DFT results

HSE06 hybrid DFT run on triclinic Hf7CeO16 (P-1), electrons (remark: The electrons are so heavy that they may hop rather than move in bands, which the calculation assumes) finished: largest ratio of power factor to scattering time at 300 K = 0.44 ×10¹⁰ W/(m K² s), largest ratio of power factor to scattering time at 600 K = 0.39 ×10¹⁰ W/(m K² s), largest ratio of power factor to scattering time at 900 K = 0.32 ×10¹⁰ W/(m K² s)
HSE06 + SOC run on ZB InAs, electrons finished: largest ratio of power factor to scattering time at 300 K = 0.57 ×10¹⁰ W/(m K² s), largest ratio of power factor to scattering time at 600 K = 1.7 ×10¹⁰ W/(m K² s), largest ratio of power factor to scattering time at 900 K = 3.2 ×10¹⁰ W/(m K² s)
r²SCAN + SOC run on tetragonal CdHgMg2Se4 (I-42m), electrons finished: largest ratio of power factor to scattering time at 300 K = 1.6 ×10¹⁰ W/(m K² s), largest ratio of power factor to scattering time at 600 K = 4.2 ×10¹⁰ W/(m K² s), largest ratio of power factor to scattering time at 900 K = 7.6 ×10¹⁰ W/(m K² s)
HSE06 + SOC run on monoclinic Ga2SrAs2 (P2/m), holes finished: largest ratio of power factor to scattering time at 300 K = 4.1 ×10¹⁰ W/(m K² s), largest ratio of power factor to scattering time at 600 K = 9.0 ×10¹⁰ W/(m K² s), largest ratio of power factor to scattering time at 900 K = 13 ×10¹⁰ W/(m K² s)
HSE06 + SOC run on tetragonal ZnLa2BaS5 (I4/mcm), holes finished: maximum power factor divided by relaxation time at 300 K with a Seebeck coefficient magnitude of at least 100 μV/K = 8.7 ×10¹⁰ W/(m K² s)
HSE06 + SOC run on orthorhombic BaSi6ON8 (Imm2), holes finished: largest ratio of power factor to scattering time at 300 K = 24 ×10¹⁰ W/(m K² s), largest ratio of power factor to scattering time at 600 K = 33 ×10¹⁰ W/(m K² s), largest ratio of power factor to scattering time at 900 K = 36 ×10¹⁰ W/(m K² s)
r²SCAN + SOC run on monoclinic Rb2CO3 (P21/c), holes (remark: The holes are so heavy that they may hop rather than move in bands, which the calculation assumes) finished: largest ratio of power factor to scattering time at 300 K = 6.1 ×10¹⁰ W/(m K² s), largest ratio of power factor to scattering time at 600 K = 5.3 ×10¹⁰ W/(m K² s), largest ratio of power factor to scattering time at 900 K = 4.1 ×10¹⁰ W/(m K² s)
r²SCAN + SOC run on monoclinic TiGeO4 (P21/c), electrons finished: maximum power factor divided by relaxation time at 300 K with a Seebeck coefficient magnitude of at least 100 μV/K = 5.9 ×10¹⁰ W/(m K² s)